DFT results

Hg1 Mg3 O4 in Cmmm by PBEsol (remark: doubtful) -> mean clamped-ion dielectric constant 4.687, directionally averaged long-wavelength refractive index 2.165
cadmium monosulfide in P4₂/mnm by GAM -> mean clamped-ion dielectric constant 5.232, directionally averaged long-wavelength refractive index 2.287; vs lab value: CdS (P63mc): electronic permittivity 5.2; CdS (greenockite, P63mc): refractive index 2.5